{"compound": "C-segregated Mo(110)/wz-AlN(000-1) coincidence interface, N-terminated", "system": "area per solute 0.84 nm², supercell with 6:5 surface cells, rotation angle 19.5°, in-plane strains in AlN of 1.4% and -0.6%", "method": "r²SCAN", "remark": "this method missed its lab check; an idealized interface, with no sites tried inside the AlN; includes a transfer of charge that parted faces wouldn't have", "ΔW_sep per solute atom (Rice-Wang), solute on the AlN fracture surface, negative for embrittlement [eV]": -1.44, "change in work of separation per unit area, solute on the AlN fracture surface [J/m^2]": -0.27}
{"compound": "S on the Al site at the coincidence interface between RuAl(110) and Ta-terminated TaN(0001) in the WC structure", "system": "area per solute 1.51 nm², supercell with 6:10 surface cells, rotation angle 24.7°, in-plane strains in TaN of 1.6% and -0.5%", "method": "RPBE", "remark": "the same calculation in r2SCAN missed its lab check; an idealized interface, with no sites tried inside the TaN; the conductor would break within itself first", "ΔW_sep per solute atom (Rice-Wang), solute on the TaN fracture surface, negative for embrittlement [eV]": -1.13}
{"compound": "F at the Cu(111)/TaN(0001) coincidence interface with Ta-terminated WC-type TaN", "system": "area per solute 0.66 nm², supercell with 4:3 surface cells, rotation angle 30°, in-plane strains in TaN of -0.6% and -0.6%", "method": "r²SCAN", "remark": "this method missed its lab check; an idealized interface, with no sites tried inside the TaN; the two sides sheared, so it depends on the coverage; the host has moments that may be an artifact; the conductor would break within itself first", "Rice-Wang change in work of separation per solute atom, solute on the Cu fracture surface (negative if embrittling) [eV]": -1.66, "ΔW_sep per unit area, solute staying with the Cu slab on separation [J/m^2]": -0.40}
{"compound": "interstitial H at the coincidence interface of C54 TiSi2(001) with Ru(0001)", "system": "interfacial solute concentration 1 atom per 0.79 nm², surface meshes matched 1:3, azimuthal rotation 29.9°, epitaxial strains in Ru of 2% and 1.4%, Miller indices for a < b < c", "method": "GGA-PBEsol", "remark": "the same calculation in r2SCAN missed its lab check; an idealized interface, with no sites tried inside the Ru; the conductor would break within itself first", "ΔW_sep per solute atom (Rice-Wang), solute on the TiSi2 fracture surface, negative for embrittlement [eV]": -0.55}
{"compound": "Mn at the coincidence interface of Mo(110) with O-terminated α-quartz SiO2(0001)", "system": "one solute atom per 1.19 nm², matched at 17:6 surface cells, rotated by 4.7°, SiO2 strained by -0.9% and -4.3%", "method": "r²SCAN", "remark": "this method missed its lab check; an idealized interface, with no sites tried inside the SiO2; the partner has distorted; the conductor would break within itself first; the fracture surfaces are metastable; the bare oxygen-rich face may have a lower form", "Rice-Wang change in work of separation per solute atom, solute on the Mo fracture surface (negative if embrittling) [eV]": 0.00, "ΔW_sep per unit area, solute staying with the Mo slab on separation [J/m^2]": 0.00}
{"compound": "chlorine at the coincidence-lattice interface of molybdenum (110) with the nitrogen-terminated (111) face of TiN", "system": "area per solute 0.98 nm², supercell with 14:13 surface cells, rotation angle 0.8°, in-plane strains in TiN of 0.2% and -2.7%", "method": "GGA-PBEsol", "remark": "the same calculation in r2SCAN missed its lab check; an idealized interface, with no sites tried inside the TiN; the fracture surfaces are metastable", "Rice-Wang change in work of separation per solute atom, solute on the Mo fracture surface (negative if embrittling) [eV]": -5.05}
{"compound": "Al substituting for Ti at the coincidence interface of C54 TiSi2(001) with Ta-terminated WC-type TaN(0001)", "system": "one solute atom per 1.38 nm², matched at 7:19 surface cells, rotated by 4.2°, TaN strained by -1.2% and -1.8%, with a the shortest axis and c the longest", "method": "GGA-PBEsol", "remark": "the same calculation in r2SCAN missed its lab check; an idealized interface, with no sites tried inside the TaN; the conductor would break within itself first", "ΔW_sep per solute atom (Rice-Wang), solute on the TiSi2 fracture surface, negative for embrittlement [eV]": -0.29}
{"compound": "manganese atom replacing nickel at the Σ3 [1-10](112) symmetric tilt grain boundary in NiAl of CsCl type", "system": "A = 0.80 nm² per solute", "method": "r²SCAN", "remark": "not checked against measurements", "solute-induced change in the work of separation per solute atom in the Rice-Wang model, lowest-energy site on either fracture surface (negative = embrittling) [eV]": -0.59, "change in work of separation per unit area (solute at its most stable site on either fracture surface) [J/m^2]": -0.12, "fracture-surface segregation energy, lowest over the sites of both surfaces, relative to substitutional solute in bulk NiAl (negative = attractive) [eV]": -0.92}
{"compound": "F at the Cu/TiN coincidence phase boundary with (111) planes facing each other and N-terminated TiN", "system": "area per solute 0.66 nm², supercell with 4:3 surface cells, rotation angle 30°, in-plane strains in TiN of -2.4% and -2.4%", "method": "GGA-PBEsol", "remark": "the same calculation in r2SCAN missed its lab check; an idealized interface, with no sites tried inside the TiN", "ΔW_sep per solute atom (Rice-Wang), solute on the TiN fracture surface, negative for embrittlement [eV]": -2.50}
{"compound": "O solute atom at the Σ9 (114) symmetric tilt grain boundary about the [1-10] axis in body-centred cubic W", "system": "A = 0.85 nm² per solute", "method": "RPBE", "remark": "only its sign in r2SCAN was checked against measurements", "solute-induced change in the work of separation per solute atom in the Rice-Wang model, lowest-energy site on either fracture surface (negative = embrittling) [eV]": -2.31}
{"compound": "W at the coincidence interface of Ir(111) with Ti-terminated TiN(111)", "system": "one solute atom per 1.02 nm², matched at 16:13 surface cells, rotated by 13.9°, TiN strained by 0.8% and 0.8%", "method": "RPBE", "remark": "the same calculation in r2SCAN missed its lab check; an idealized interface, with no sites tried inside the TiN; the conductor would break within itself first", "Rice-Wang change in work of separation per solute atom, solute on the Ir fracture surface (negative if embrittling) [eV]": -0.45}
{"compound": "W at the (10-11)[1-210] symmetric tilt grain boundary in hcp Ru", "system": "one solute atom per 0.66 nm²", "method": "r²SCAN", "remark": "only its sign was checked against measurements", "solute-induced change in the work of separation per solute atom in the Rice-Wang model, lowest-energy site on either fracture surface (negative = embrittling) [eV]": -0.09, "change in work of separation per unit area (solute at its most stable site on either fracture surface) [J/m^2]": -0.02}
{"compound": "substitutional Cl on Ti sites at the (113) twin boundary of C54-TiSi2", "system": "1 solute atom per 0.72 nm², axes chosen with a < b < c", "method": "GGA-PBEsol", "remark": "not checked against measurements; a lower, rearranged form isn't counted; the fracture surfaces are metastable", "solute-induced change in the work of separation per solute atom in the Rice-Wang model, lowest-energy site on either fracture surface (negative = embrittling) [eV]": -3.87}
{"compound": "H in an interstitial site at the (111) twin boundary of MnP-structured NiSi", "system": "A = 1.14 nm² per solute", "method": "r²SCAN", "remark": "not checked against measurements; the cut leaves faces that lie above the crystal's plain ones", "solute-induced change in the work of separation per solute atom in the Rice-Wang model, lowest-energy site on either fracture surface (negative = embrittling) [eV]": -0.98, "change in work of separation per unit area (solute at its most stable site on either fracture surface) [J/m^2]": -0.14, "fracture-surface segregation energy, lowest over the sites of both surfaces, relative to interstitial solute in bulk NiSi (negative = attractive) [eV]": -1.79}
{"compound": "Cl at a Σ = 5 (001) twist boundary in bcc Mo", "system": "A = 0.99 nm² per solute", "method": "GGA-PBEsol", "remark": "only its sign in r2SCAN was checked against measurements", "solute-induced change in the work of separation per solute atom in the Rice-Wang model, lowest-energy site on either fracture surface (negative = embrittling) [eV]": -3.95}
{"compound": "interfacial B at coincident Ru(0001)/low-quartz SiO2(0001) (O-terminated)", "system": "area per solute 0.82 nm², supercell with 13:4 surface cells, rotation angle 13.9°, in-plane strains in SiO2 of -0.9% and -0.9%", "method": "GGA-PBEsol", "remark": "the same calculation in r2SCAN missed its lab check; an idealized interface, with no sites tried inside the SiO2; the fracture surfaces are metastable; the bare oxygen-rich face may have a lower form", "Rice-Wang change in work of separation per solute atom, solute on the Ru fracture surface (negative if embrittling) [eV]": 1.62}
{"compound": "Cu(111)/bcc Ta(110) CSL heterointerface containing S", "system": "area per solute 0.78 nm², surface cell ratio 14:10, relative rotation 10.2°, residual Ta strain 3.1% / -2.7%", "method": "r²SCAN", "remark": "this method missed its lab check; an idealized interface, with no sites tried inside the Ta; the conductor would break within itself first", "Rice-Wang change in work of separation per solute atom, solute on the Cu fracture surface (negative if embrittling) [eV]": -0.74, "ΔW_sep per unit area, solute staying with the Cu slab on separation [J/m^2]": -0.15}
{"compound": "Nb at the coincidence interface of Mo(110) with Ru(0001)", "system": "one solute atom per 1.05 nm², matched at 15:16 surface cells, rotated by 24.7°, Ru strained by 3% and 0.9%", "method": "r²SCAN", "remark": "this method missed its lab check; an idealized interface, with no sites tried inside the Ru", "Rice-Wang change in work of separation per solute atom, solute on the Ru fracture surface (negative if embrittling) [eV]": 0.54, "ΔW_sep per unit area, solute staying with the Ru slab on separation [J/m^2]": 0.08}
{"compound": "S occupying Si sites at the coincidence-lattice interface of tetragonal WSi2(110) against N-terminated TiN(111)", "system": "area per solute 0.71 nm², supercell with 4:9 surface cells, rotation angle 0.2°, in-plane strains in TiN of 1.2% and 0.4%", "method": "r²SCAN", "remark": "this method missed its lab check; an idealized interface, with no sites tried inside the TiN; the fracture surfaces are metastable", "ΔW_sep per solute atom (Rice-Wang), solute on the WSi2 fracture surface, negative for embrittlement [eV]": -2.64, "change in work of separation per unit area, solute on the WSi2 fracture surface [J/m^2]": -0.60}
{"compound": "Cl substituting for Cu at the coincidence interface of Al-terminated θ-CuAl2(001) with Ti(0001)", "system": "area per solute 1.08 nm², surface cell ratio 3:15, relative rotation 15°, residual Ti strain 0.1% / -3.6%", "method": "RPBE", "remark": "the same calculation in r2SCAN missed its lab check; an idealized interface, with no sites tried inside the Ti; the partner has distorted; the interface was relaxed in a higher electronic state; the conductor would break within itself first", "Rice-Wang change in work of separation per solute atom, solute on the Ti fracture surface (negative if embrittling) [eV]": -2.35}
{"compound": "Cl replacing Al at the (101)[010] STGB in θ-CuAl2", "system": "A = 0.92 nm² per solute", "method": "GGA-PBEsol", "remark": "not checked against measurements; a lower structure of the clean boundary exists", "Rice-Wang ΔW_sep per solute, no solute migration to a better surface site after cleavage (< 0 embrittling) [eV]": -1.09}
{"compound": "S-for-Al substitution at the Σ5 (310)[001] symmetric tilt grain boundary in RuAl of CsCl type", "system": "A = 0.84 nm² per solute", "method": "RPBE", "remark": "not checked against measurements", "solute-induced change in the work of separation per solute atom in the Rice-Wang model, lowest-energy site on either fracture surface (negative = embrittling) [eV]": -1.00}
{"compound": "oxygen interstitial impurity at the Σ3 (111)[1-10] symmetric tilt grain boundary of CsCl-type RhAl", "system": "A = 0.61 nm² per solute", "method": "RPBE", "remark": "not checked against measurements; the fracture surfaces are metastable", "solute-induced change in the work of separation per solute atom in the Rice-Wang model, lowest-energy site on either fracture surface (negative = embrittling) [eV]": -1.92}
{"compound": "interstitial H at the coincidence interface of B20 CoSi(001) with N-terminated TiN(111)", "system": "one solute atom per 1.15 nm², matched at 6:15 surface cells, rotated by 0°, TiN strained by 1.5% and -2.4%", "method": "RPBE", "remark": "the same calculation in r2SCAN missed its lab check; an idealized interface, with no sites tried inside the TiN; the host has moments that may be an artifact; the interface was relaxed in a higher electronic state", "ΔW_sep per solute atom (Rice-Wang), solute on the TiN fracture surface, negative for embrittlement [eV]": -1.21}
{"compound": "titanium atom replacing aluminum at the Σ3 [1-10](111) symmetric tilt grain boundary in IrAl of CsCl type", "system": "A = 0.62 nm² per solute", "method": "GGA-PBEsol", "remark": "not checked against measurements; the fracture surfaces are metastable", "solute-induced change in the work of separation per solute atom in the Rice-Wang model, lowest-energy site on either fracture surface (negative = embrittling) [eV]": 0.15}
{"compound": "sigma-5 (310)[001] symmetric tilt grain boundary in fcc Cu with Mg impurity", "system": "A = 0.81 nm² per solute", "method": "r²SCAN", "remark": "only its sign was checked against measurements", "solute-induced change in the work of separation per solute atom in the Rice-Wang model, lowest-energy site on either fracture surface (negative = embrittling) [eV]": 0.01, "change in work of separation per unit area (solute at its most stable site on either fracture surface) [J/m^2]": 0.00}
{"compound": "Sn at the coincidence interface of Cu(111) with N-terminated wurtzite AlN(000-1)", "system": "one solute atom per 0.72 nm², matched at 13:9 surface cells, rotated by 13.9°, AlN strained by -2.2% and -2.2%", "method": "RPBE", "remark": "the same calculation in r2SCAN missed its lab check; an idealized interface, with no sites tried inside the AlN; the fracture surfaces are metastable; the conductor would break within itself first; includes a transfer of charge that parted faces wouldn't have", "ΔW_sep per solute atom (Rice-Wang), solute on the AlN fracture surface, negative for embrittlement [eV]": -2.77}
{"compound": "P substituting for Ni at the coincidence interface of NiAl(110) with Ru(0001)", "system": "one solute atom per 0.93 nm², matched at 8:15 surface cells, rotated by 30°, Ru strained by -0.2% and -2.2%", "method": "r²SCAN", "remark": "this method missed its lab check; an idealized interface, with no sites tried inside the Ru; the conductor would break within itself first", "Rice-Wang change in work of separation per solute atom, solute on the Ru fracture surface (negative if embrittling) [eV]": -1.02, "ΔW_sep per unit area, solute staying with the Ru slab on separation [J/m^2]": -0.18}
{"compound": "interstitial F at the Si-terminated CoSi2(111) ∥ Ta-terminated WC-prototype TaN(0001) coincidence interface", "system": "area per solute 0.86 nm², supercell with 7:12 surface cells, rotation angle 10.9°, in-plane strains in TaN of -2.2% and -2.2%", "method": "r²SCAN", "remark": "this method missed its lab check; an idealized interface, with no sites tried inside the TaN; the conductor would break within itself first", "ΔW_sep per solute atom (Rice-Wang), solute on the CoSi2 fracture surface, negative for embrittlement [eV]": -2.18, "change in work of separation per unit area, solute on the CoSi2 fracture surface [J/m^2]": -0.41}
{"compound": "Cl on the Ni site at the coincidence interface between NiAl(110) and Ta-terminated TaN(0001) in the WC structure", "system": "area per solute 1.51 nm², supercell with 13:20 surface cells, rotation angle 16.1°, in-plane strains in TaN of 1.5% and -0.6%", "method": "GGA-PBEsol", "remark": "the same calculation in r2SCAN missed its lab check; an idealized interface, with no sites tried inside the TaN; the conductor would break within itself first", "ΔW_sep per solute atom (Rice-Wang), solute on the NiAl fracture surface, negative for embrittlement [eV]": -2.94}
{"compound": "Cl at the coincidence interface of Rh(111) with Ti(0001)", "system": "one solute atom per 1.00 nm², matched at 16:13 surface cells, rotated by 13.9°, Ti strained by 1.6% and 1.6%", "method": "r²SCAN", "remark": "this method missed its lab check; an idealized interface, with no sites tried inside the Ti; a lower, rearranged form isn't counted; the conductor would break within itself first", "Rice-Wang change in work of separation per solute atom, solute on the Rh fracture surface (negative if embrittling) [eV]": -4.15, "ΔW_sep per unit area, solute staying with the Rh slab on separation [J/m^2]": -0.66}
{"compound": "substitutional Cl on the Sc site at the Σ5 (310)[001] symmetric tilt grain boundary in L1₂-ordered Al3Sc", "system": "A = 1.06 nm² per solute", "method": "r²SCAN", "remark": "not checked against measurements", "solute-induced change in the work of separation per solute atom in the Rice-Wang model, lowest-energy site on either fracture surface (negative = embrittling) [eV]": -3.04, "change in work of separation per unit area (solute at its most stable site on either fracture surface) [J/m^2]": -0.46, "fracture-surface segregation energy, lowest over the sites of both surfaces, relative to substitutional solute in bulk Al3Sc (negative = attractive) [eV]": -5.01}